DFT results

scalar-relativistic r²SCAN run on isolated neutral Na–Na diatomic system, lowest state identified, spin-unrestricted SCF finished: expectation value of S² (1.4 Å apart) = 0.00, expectation value of S² (1.5 Å apart) = 0.00, expectation value of S² (1.6 Å apart) = 0.00, expectation value of S² (1.8 Å apart) = 0.00, expectation value of S² (2 Å apart) = 0.00, expectation value of S² (2.2 Å apart) = 0.00